DFT results

With HLE17, we obtain for AgC4N3 (silver tricyanomethanide) (Ima2) a calculated largest energy gap near the Fermi level of 3.986 eV and a calculated energy separation between the highest filled and lowest empty states of 3.986 eV.

With r2SCAN+rVV10, we obtain for the (010) facet of InWO4 (Cmmm) (film 14.1 angstroms in thickness) a calculated E_gap of 0.00 eV.

With hybrid DFT (HSE06), we obtain for the (100) facet of ordered TlBr0.8I0.2 (C2/m) (film 20.3 angstroms in thickness) a calculated minimum direct energy gap of 3.030 eV.

With DFT (r2SCAN), we obtain for the (110) surface of Heusler Rh2CuSn (Fm-3m) (4.3 Å film) an electronic DOS in a window of about ±0.2 eV centered on the Fermi energy of 1.059 states/eV per atom.

Calculations on the (111) surface of Ni6In2N (Fm-3m) (4.3 Å film) with hybrid DFT (HSE06) (remark: doubtful: it includes the strain energy of another functional's geometry) yield a surface energy of 1.48 J m-2.

With hybrid DFT (HSE06), we obtain for Bi2Sr4S (I4/mmm) a lattice parameter a of 5.500 Å, a lattice constant c of 17.54 Å, a density of 5.013 g/cm^3, a mean NN distance of 3.012 Å and an average distance d_avg from Sr to the 2 nearest atoms of 2.979 Å.

With DFT (r2SCAN), we obtain for a Mo_Mn center in Mn2LaGeSi (I4mm) (sublattice concentration 1/10) a lattice parameter a of 4.207 Å, a lattice constant c of 10.96 Å, an average nearest-neighbor distance at the 4-coordinate dopant site of 2.533 Å and a relative change in volume per atom of 7.641 %.

With PET-OMat-S (machine-learned potential), we obtain for AlVO4 (aluminum vanadate) (Cmcm) (remark: without LO-TO splitting) an ω_max(Γ) of 946 cm^-1.

Calculations on the (010) surface of Y6BiSe5 (C2/m) (18.4 Å film) with DFT (LDA) yield a calculated E_gap of 0.00 eV.

Calculations on GaPd6Zr (P4/mmm) with TASK yield an electronic DOS in a window of about ±0.4 eV centered on the Fermi energy of 0.340 states/eV per atom.

With hybrid DFT (HSE06), we obtain for B substituting for Cu (site 1 of 2) in Cu3Nb2O8 (P-1) (1 in 6) (remark: not the ground state) a calculated energy separation between the highest filled and lowest empty states of 1.175 eV, a net spin magnetic moment per cell of 4 Bohr magnetons and a maximum site-projected spin moment of 0.762 Bohr magnetons.

With HISS+SOC, we obtain for the (100) surface of AuAsO3 (C2/m) (4.8 Å film) a calculated minimum direct energy gap of 2.920 eV.